Computed values

| compound | system | functional | remark | total binding energy with respect to 3 isolated H atoms (positive = stable), with the charge state held at +1 [eV] |
|---|---|---|---|---|
| V_Si(H)_3 complex in the near-interface region of HfO₂ on Si(001) | 3.1 Å inside the Si from interface 1, where its top (001) surface meets HfO₂ | r²SCAN | one site in one model; includes a wider rearrangement of the stack; the carrier is trapped on other atoms nearby; not checked against measurements | 8.34 |